{"compound": "ZnAg2SiTe4", "space_group": "I-4", "method": "HSE06", "calculated Eg (direct) [eV]": 1.557, "hole effective mass mh* harmonically averaged over directions [m0]": 0.275}